Calculated properties

With r2SCAN, we obtain for FeLa2MgO6 (R-3) a density of states within about 0.2 eV of the Fermi level of 0.305 states/eV per atom, a spin polarisation near the Fermi level of 100 % and a largest spin moment on one atom of 3.376 μB.
Calculations on N2O2S3 (C2/c) (at a pressure of 4 GPa) with HSE06+D3(BJ) (remark: without LO-TO splitting) yield a highest zone-center phonon frequency of 1267 cm⁻¹.
Calculations on AuPt5 (P4/mmm) (at a pressure of 5 GPa) with r2SCAN yield a change in volume of -1.918 %.
With PET-MAD-S 1.6 (machine-learned potential), we obtain for AlCuGaTa (Pmmm) (remark: without LO-TO splitting) a highest zone-center phonon frequency of 347 cm⁻¹.
Calculations on barium aluminum niobate (Fm-3m) (at a pressure of 6 GPa) with PBEsol yield a computed band gap of 3.14 eV.
Calculations on Co4Hf6MoW (I4/mmm) with BEEF-vdW yield a volume of 16.7 Å³ per atom.
Calculations on ordered Rb1.5K0.5S (P-4m2) with PBEsol yield a volume of 36.5 Å³ per atom.
With HSE06, we obtain for VPdS2 (R-3m) a volume of 15.5 Å³ per atom.
Calculations on GeN4Sc2Zn (Pm) with optB86b-vdW yield a volume of 13.2 Å³ per atom.
With MS2, we obtain for AlAs3Ga3P (Pmm2) a computed band gap of 1.47 eV.
With PBEsol, we obtain for Hg2Cd3 (C2/m) a volume of 21.9 Å³ per atom.
Calculations on AuRbSeTe2 (C2/c) with MACE-MPA-0 (machine-learned potential) (remark: without LO-TO splitting) yield a highest zone-center phonon frequency of 188 cm⁻¹.